1. 6-layer stack of BN in Ab Ca Ab Ca Ab Bc stacking, stacking notation starts at the bottom, capitals mark anions: optB86b-vdW (remark: not checked against measurements) mean electrostatic potential at layer 2's atoms minus layer 1's (from the bottom) -112.4 mV, mean electrostatic potential at layer 3's atoms minus layer 2's (from the bottom) 135.5 mV, mean electrostatic potential at layer 4's atoms minus layer 3's (from the bottom) -134.7 mV, mean electrostatic potential at layer 5's atoms minus layer 4's (from the bottom) 139.4 mV, mean electrostatic potential at layer 6's atoms minus layer 5's (from the bottom) 117.9 mV